Calculated properties

Task: estimate the PBE result for ScInN₂ (010) [C2/m] (8.1 Å slab).
Answer: work function 4.19 eV

Q: What does PBEsol give for an I atom occupying a Te lattice site (I_Te) (next to 3 Ge) in a sheet of GeSb₂SeTe₃ (substitution level 1/12) (remark: doubtful)?
A: The work function is 3.99 eV.